Simulation summary

Pd$_{6}$AgAu$_{3}$ [P2$_{1}$/m] by r²SCAN => N(E$_{F}$) with SOC 0.84 per eV per atom